Formula  Case  Theory  Length of the shortest adsorbate-to-surface Mo-O bond [Å]  Largest adsorption-induced change in Mo-Cl bond length [Å]  Largest adsorption-induced change in Mo-O bond length [Å]
MoOCl4 on clean α-MoO3(010)  undissociated, 0.77 molecules/nm²  r²SCAN+rVV10  2.42  0.019  -0.001